Computed values

[LC-ωPBE-D3(BJ)/SMD//B3LYP-D4] SiH(SiH3)2-SiH3 + H2O (F⁻-assisted aqueous Si–Si cleavage, Si cluster model), 3 additional explicit water molecules, 1 M etchant, associative mechanism (remark: this method missed its lab check): maximum Gibbs energy rise from the reactants or any minimum to a later transition state at 25 °C = 139.2 kJ/mol, log10 k (Eyring, per bond, k in s⁻¹, 25 °C, 1 M etchant) = -11.6
[DFT-r2SCAN] a-InGaZnO4 (cooling rate 270 K/ps), O atom (bonded to 1 In, 1 Ga and 2 Zn; to 1 In, 1 Ga and 1 Zn without the defect; 3.12 Å from the defect) at an O vacancy holding one H (charge -1; as H on metal; the missing O was bonded to 2 In and 2 Zn; nearest metals Zn at 1.9 Å, In at 2.0 Å, In at 2.5 Å, Zn at 2.8 Å and In at 3.5 Å) (remark: such values missed their lab check; a learned potential made the glass; metals trap two of the electrons, and in HSE06 such forms are almost never as stable as charge +1; includes a lasting rearrangement of the glass): ¹⁷O C_Q = 2.73 MHz, EFG asymmetry parameter η = 0.51
[B2GP-PLYP-D3(BJ)//ωB97X-D3(BJ)] the gas-phase dissociation TaCl4(NEt2) → TaCl3(NEt2) + Cl (remark: not checked against measurements): bond dissociation energy at 0 K = 3.90 eV
[ωB97M-V/C-PCM//B3LYP-D4] the aqueous cleavage of the Si-N bond of Si(NH2)3-N(CH3)SiH3 (a cluster model of SiCN) by HF, 3 further explicit waters, etchant at 1 mol/L, an alternative to the lowest path found, associative path (remark: this method missed its lab check; ωB97M-V's Si-N barriers are far below those from measured etch rates): maximum Gibbs energy rise from the reactants or any minimum to a later transition state at 25 °C = 53.1 kJ/mol
[PBE0-D3(BJ)//ωB97X-D3(BJ)] gas-phase reaction of NbF5 with (CH3)3CNH2 to form Nb((CH3)3CNH)F4 by proton transfer and HF elimination (remark: the same calculation in ωB97M-V missed its lab check on activation energies; the saddle lies below the separated products): singlet TS enthalpy relative to isolated reactants (T = 298 K) = 34.8 kJ/mol
[r²SCAN + T-matrix and Boltzmann transport] 4H-silicon carbide, silicon-site molybdenum, 4H phase, silicon k position, q = +2, 1×10²⁶ defects/m³, no scattering by free electrons or holes (remark: this method missed its lab check on dopants that give free carriers; the defect's scattering is probably a little low): average phonon-defect relaxation rate 1/τ at 2 THz, force-constant change only = 0.22 ns⁻¹, average phonon-defect relaxation rate 1/τ at 3 THz, force-constant change only = 1.1 ns⁻¹, average phonon-defect relaxation rate 1/τ at 4 THz, force-constant change only = 3.4 ns⁻¹, average phonon-defect relaxation rate 1/τ at 6 THz, force-constant change only = 19 ns⁻¹, average phonon-defect relaxation rate 1/τ at 8 THz, force-constant change only = 68 ns⁻¹, average phonon-defect relaxation rate 1/τ at 12 THz, force-constant change only = 53 ns⁻¹
[HSE06-D3//r²SCAN+rVV10] SiMe3(NMe2) adsorbed on amorphous Si2N2O with 1.7 NH2, 3.4 OH and 3.4 NH per nm², not dissociated, surface concentration 0.85E14 cm-2 (remark: not checked against measurements; one small patch, and a learned potential made the glass; the surface is metastable, as it has a lower form): E_slab+ads − E_slab − E_ads,free = -0.86 eV
[r²SCAN+rVV10] bare W(110) surface, reaction Hf(NMe2)4 → C8H23HfN4* + H* (by C-H scission; Hf(NMe2)4 = tetrakis(dimethylamido)hafnium) at a full inhibitor layer of methanesulfonic acid (bound by MeSO3H → CH3SO3* + ½ H2; 6.1 per nm²), lateral cell area: 1.48 nm² (remark: not checked against measurements; a product has no bond to the surface, and might desorb; includes a rearrangement of the surface; the inhibitors move aside, over an unknown barrier): ΔE_rxn (separated reactants → adsorbed products) = -0.36 eV